[MACE-MPA-0 (machine-learned potential)] Ti5Ga6 (Cmmm): formation energy = -0.42 eV/atom
[PBEsol] Mn2Ge (P63/mmc, No. 194), magnetic ordering: ferromagnetic: formation energy = -0.06 eV/atom
[SCAN+rVV10] TaTiC (R3m, No. 160) (remark: doubtful: it includes the strain energy of another functional's geometry): formation energy = -0.65 eV/atom
[rev-vdW-DF2] W4Te7Se (Cm): formation energy = -0.11 eV/atom
[PET-OMat-S (machine-learned potential)] AgZn2InSe4 (Pm, No. 6): formation energy = -0.53 eV/atom
[MS0] InAl2NAsP (Pm, No. 6) (remark: doubtful: it includes the strain energy of another functional's geometry): formation energy = -0.48 eV/atom
[PBEsol] CoNi5O8 (F-43m) (remark: doubtful): formation energy = -0.94 eV/atom
[PBEsol] Pb2Cd3S4Se (R3m, No. 160): formation energy = -0.47 eV/atom